HSE06 run on intermetallic NbRh7 [Fm-3m, No. 225] finished: volume per atom = 13.9 A^3/atom
r2SCAN run on intermetallic Fe2RuCo3Ga6 [C2/m, No. 12] (remark: doubtful: two programs disagree under PBEsol) finished: spin polarization near the Fermi level = -15.99 %
HSE06 run on AuAlS2 [P2/c] (remark: without LO-TO splitting) finished: highest phonon wavenumber at q = 0 (without LO–TO splitting) = 445 cm⁻¹
Hartree-Fock run on Sn4Cs4Br5Cl7 [Pm, No. 6] finished: volume per atom = 41.8 A^3/atom
r2SCAN+rVV10 run on Hg3Sn2Se2Te3 [R3m, No. 160] finished: volume per atom = 27.2 A^3/atom
r2SCAN run on intermetallic RhPd5 [P4/mmm, No. 123], -3% isotropic strain within the (100) plane (remark: without LO-TO splitting) finished: highest phonon wavenumber at q = 0 (without LO–TO splitting) = 237 cm⁻¹
r2SCAN run on cesium rubidium potassium arsenide CsRb3K2As2 [P3m1, No. 156], under 2 GPa finished: a = 5.680 angstrom, lattice constant c = 10.60 angstrom, ρ = 3.462 g cm⁻³, average nearest-neighbor distance = 3.391 angstrom, shortest As–neighbor distance in the first coordination shell = 3.279 angstrom, longest center-to-vertex distance in the As coordination polyhedron = 3.743 angstrom
SevenNet-l3i5 (machine-learned potential) run on NaIBr2 [R-3m, No. 166] (remark: without LO-TO splitting) finished: highest phonon wavenumber at q = 0 (without LO–TO splitting) = 157 cm⁻¹
HSE06 run on TiNiCuAl [F-43m], at 8 GPa finished: lowest zone-centre optic mode frequency (negative when imaginary) = 148.5 cm⁻¹
SevenNet-l3i5 (machine-learned potential) run on Ni4BP [P4/mmm] finished: lowest zone-centre optic mode frequency (negative when imaginary) = 124.0 cm⁻¹
HSE06 run on intermetallic Ti4MoIr3 [I4/mmm, No. 139] (remark: doubtful: it includes the strain energy of another functional's geometry) finished: E_form = -0.94 eV per atom
LDA run on Sn2ZrS4Se2 [Cm, No. 8], +0.75% isotropic strain within the (010) plane finished: volume per atom = 23.1 A^3/atom
r2SCAN run on SnLu4C2As [P-6m2, No. 187] finished: lowest zone-centre optic mode frequency (negative when imaginary) = 46.85 cm⁻¹
r2SCAN run on AlBN2 [Pmn21, No. 31], under 12 GPa finished: lowest zone-centre optic mode frequency (negative when imaginary) = 298.1 cm⁻¹, orientation-averaged phonon thermal conductivity at 300 K = 105.8 W m⁻¹ K⁻¹, isotropic average of the lattice thermal conductivity tensor at 300 K in the absence of isotopic disorder = 108.7 W m⁻¹ K⁻¹
r2SCAN+D3(BJ)-ATM run on lithium platinum oxide Li2PtO3 [C2/m, No. 12] finished: volume per atom = 9.2 A^3/atom
HSEsol run on intermetallic VTiRh6 [P4/mmm, No. 123] finished: average DOS within approximately ±0.2 eV of the Fermi level = 0.395 states/eV per atom